First-principles data

formula, space group, functional, photon-energy span of the hyperbolic band [eV], C* (CIE L*C*h), color coordinate L*, a*, b*, smallest principal plasma frequency ħω_p [eV]
Sc2Ni3Si, P63/mmc, r²SCAN, 0.00, 2, 79, -2, 1, 2.45